Computed values

At the r2SCAN meta-GGA level, Cu6NbVSe8 [P-42m] shows a bulk modulus of 39 GPa.

According to r²SCAN+U+rVV10, NaTl3Fe2Cl8 [#5] has a formation enthalpy of -1.28 eV atom⁻¹.

At the r²SCAN+rVV10 level, C22H28F2O9 [#5] shows a ratio of bulk to shear moduli (K/G) of 2.53, a speed of sound (longitudinal) of 3.88 km/s, a v_t of 1.97 km/s, an average speed of sound of 2.21 km/s, a characteristic Debye temperature Θ of 318 K and an amorphous limit of the lattice thermal conductivity of 1.0 W/(m K).

According to r2SCAN meta-GGA, Pd2Sn8Sb [#1] has a Pd–Sn nearest-neighbor distance of 2.71 angstrom and a Sn–Sb nearest-neighbor distance of 2.88 angstrom.

At the r²SCAN+U level, NaBi2FeO6 [R3] shows a stiffness coefficient c11 of 204 GPa, a stiffness coefficient c12 of 103 GPa, a stiffness coefficient c13 of 68.9 GPa, a stiffness coefficient c33 of 130 GPa, a stiffness coefficient c44 of 51.5 GPa and a stiffness coefficient c14 of -3.3 GPa.

According to r²SCAN+rVV10, C2H7BaO8P [#14] has an average Bader charge of Ba of 1.71 e, an average Bader charge of H of 0.56 e, an average Bader charge of C of 0.84 e, an average Bader charge of P of 3.62 e and an average Bader charge of O of -1.37 e.

According to r²SCAN+rVV10, TlBaPuCl6 [#163] has a site-resolved magnetic moment (Pu) of 4.71 μ_B.

According to r2SCAN meta-GGA, Hf2NiSb [#11] has a plasma energy ħω_p of 3.02 eV, a root-mean-square Fermi velocity of 3.14 ×10⁵ m/s, a λ × ρ_0 of 18.4 ×10⁻¹⁶ Ω m², a lowest plasma frequency ω_p of 2.23 eV, a largest principal value of ω_p of 4.02 eV and a product of bulk resistivity and mean free path (ρ_0λ) along the optimal axis of 10.7 ×10⁻¹⁶ Ω m².

According to HSE06 hybrid DFT, Pr2O2BrCl [#99] (remark: 4f levels left out) has a calculated VBM–CBM gap of 5.81 eV.

At the r²SCAN+rVV10 level, Cs2CaCdBi2 [#115] shows a bulk modulus of 20 GPa.

At the r2SCAN meta-GGA level, YZr3Zn4 [#166] shows a Zr–Zn nearest-neighbor distance of 2.84 angstrom and an Y–Zn nearest-neighbor distance of 2.94 angstrom.

According to r2SCAN meta-GGA, Sc4Rh7Si6 [#229] has a stiffness coefficient c11 of 294 GPa, a stiffness coefficient c12 of 112 GPa and a stiffness coefficient c44 of 107 GPa.

At the r2SCAN meta-GGA level, cobalt sulfoantimonide [#29] shows a calculated E_g^dir of 0.86 eV and a calculated band gap including spin-orbit coupling of 0.70 eV. In experiments on CoSbS (pararammelsbergite type, Pbca), the band gap is 0.5 eV (thermal gap, from data above 600 K, resistivity vs temperature). In experiments on CoSbS (phase not stated), the band gap is 0.69 eV (from high-temperature resistivity, resistivity Arrhenius fit).

According to r²SCAN+rVV10, C16H16N2OS [#2] has an energy above the hull (EAH) of 155 meV atom⁻¹, a cohesive energy of 5.00 eV atom⁻¹ and a mass per unit volume of 1.39 g cm⁻³.

At the r²SCAN+rVV10 level, Tl2TeI4Cl2 [#12] shows a density-of-states mass of conduction electrons of 0.53 m0, an effective conduction band density of states (300 K) of 9.6e+18 cm^-3, an E_CB2 − E_CB1 of 0.79 eV, a hole effective mass of 1.9 m0, a density of states effective mass of holes of 4.6 m0 and a VB effective density of states at 300 K of 2.5e+20 cm^-3.

According to r²SCAN+U+rVV10, caesium hexachloromolybdate(IV) [#225] has a valence band edge splitting ΔE_v between spin channels of 0.66 eV and a conduction band edge splitting ΔE_c between spin channels of 1.17 eV.

According to r2SCAN meta-GGA, AgZn2Ga8 [#2] has an average atomic basin volume of silver from Bader analysis of 18.8 Å^3, an average atomic basin volume of zinc from Bader analysis of 15.4 Å^3 and an average atomic basin volume of gallium from Bader analysis of 18.0 Å^3.

At the r²SCAN+rVV10 shifted to the HSE06 gap level, Cs3Zn(NO3)I4 [#62] shows a refractive index along the a axis at 589 nm of 1.84, a refractive index for 589 nm light polarised parallel to the b-axis of 1.86 and an index of refraction along c at a wavelength of 589 nm of 1.81.

At the r²SCAN with spin–orbit coupling level, YAl2N3 [#36] shows a r²SCAN energy gap with spin-orbit interaction of 2.64 eV.

At the r2SCAN meta-GGA level, W3Cr [#225] (remark: metallic, and in good metals electrons carry most of the heat) shows a ratio of bulk to shear moduli (K/G) of 1.97, a speed of sound (longitudinal) of 5.42 km/s, a v_t of 2.98 km/s, an average speed of sound of 3.32 km/s, a characteristic Debye temperature Θ of 402 K and an amorphous limit of the lattice thermal conductivity of 1.0 W/(m K).

According to r2SCAN meta-GGA, HfPd8 [#139] has a modulus of rigidity (G) of 59.7 GPa, a Young's modulus (Y) of 162 GPa, a Poisson's ratio of 0.35, a mass per unit volume of 12.4 g cm⁻³, a bulk modulus of elasticity of 186 GPa and a universal elastic anisotropy (A_U) of 1.5.

According to r2SCAN meta-GGA, Mg8Ir [#139] has a Mg–Ir nearest-neighbor distance of 2.83 angstrom and a Mg–Mg nearest-neighbor distance of 2.87 angstrom.

At the r²SCAN+rVV10 level, Ba2Sn2Bi [#65] shows a principal EFG component V_zz at the Bi site of 110 ×10²¹ V/m², an asymmetry parameter η of the Bi EFG tensor of 0.16, a magnitude of the Bi quadrupole coupling constant of 1127 MHz and a frequency of the uppermost Bi NQR line of 187 MHz.

At the r2SCAN meta-GGA level, BaPtAl4Ge2 [R-3m] shows a position of the reflectivity dip of 690 nm and a reflectivity at the dip of 42 %.

According to GW (G0W0 from r²SCAN), SnVO4 [Cmmm] has a calculated VBM–CBM gap of 1.46 eV.

At the r2SCAN meta-GGA level, SrCd2P2 [#164] shows a pressure derivative of the band gap of 62.2 meV/GPa, a calculated change in band gap per unit volumetric strain of -3.67 eV, a calculated hydrostatic deformation potential of the lowest direct gap (dE/d ln V) of -3.67 eV and a bulk modulus of elasticity of 59.0 GPa.

According to r²SCAN+U, Mn9(PO4)8 [P-1] has a formation enthalpy of -2.30 eV atom⁻¹.

According to r2SCAN meta-GGA, BaPd2Zn [#166] has a bulk modulus of 54 GPa.

At the r²SCAN+rVV10 level, Pb2HgS2I2 [#12] shows an energy above the hull (EAH) of 0.0 meV atom⁻¹, a cohesive energy of 2.87 eV atom⁻¹, a mass per unit volume of 6.93 g cm⁻³ and a formation energy with SOC of -0.510 eV atom⁻¹.

At the r²SCAN+rVV10 level, C8H16Cl2N2OPtS [P-1] shows a H–C nearest-neighbor distance of 1.09 angstrom, a N–C nearest-neighbor distance of 1.16 angstrom, an O–S nearest-neighbor distance of 1.47 angstrom, a N–Pt nearest-neighbor distance of 1.96 angstrom and a Pt–Cl nearest-neighbor distance of 2.29 angstrom.

According to r²SCAN+rVV10, C5H5CuN3O5 [#62] has a relative change in magnetic moment per unit volumetric strain, (dM/M)/(dV/V) of 0.03 and a bulk modulus of elasticity of 32.3 GPa.

At the r2SCAN meta-GGA level, Sc5MgIn4 [#47] shows a magnetic moment per atom of 0.00 μ_B/atom.